First-principles data

r2SCAN+rVV10 predicts that SOF2 (Pmn21) has a V/N of 16.1 Å^3/atom.
DFT (r2SCAN) predicts that ZrGeO4 (I41/a) has a crystallographic density Dx of 6.02 g/cm^3, an energy relative to competing phases of -15 meV atom⁻¹ and a cohesive energy per atom of 6.29 eV/atom.